lanthanum hexaferrite (P6₃/mmc); HSE06; calculated band-gap energy 0.98 eV
Zr₄GeSi₃ (Pm); HSE06; calculated band-gap energy 0.00 eV
Ni₂LaSiH (Cmcm); HSE06; calculated band-gap energy 0.00 eV
K2Ga2Se3 (C2/m); r2SCAN+rVV10; calculated band-gap energy 1.69 eV
Cs2KPuO5 (Immm); r2SCAN+U; calculated band-gap energy 1.98 eV
Li4P3 (Pnma); HSE06; calculated band-gap energy 0.00 eV
Tl2UBr2Cl4 (C2/m); r2SCAN+U; calculated band-gap energy 1.71 eV
Sr2GaSnS5 (Cmc21); HSE06; calculated band-gap energy 0.00 eV
NaLaTc2O8 (I-4); HSE06; calculated band-gap energy 1.46 eV
Ti₉La₄Si₄O₃₀ (C2/m); HSE06; calculated band-gap energy 0.00 eV
CrGaAsO₆ (P4₂nm); r2SCAN+U; calculated band-gap energy 0.38 eV
TiZrSb₂ (P2₁); r²SCAN; calculated band-gap energy 0.00 eV
Pd₃NiTiZrHfAs₄ (Pm); HSE06; calculated band-gap energy 0.00 eV
Nb₄MnCo₂Se₁₂ (C2/m); HSE06; calculated band-gap energy 0.00 eV
CdUO₈Te₂ (C2/m); r2SCAN+rVV10; calculated band-gap energy 2.25 eV
Na6ZnBr8 (Fm-3m); r2SCAN+rVV10; calculated band-gap energy 4.00 eV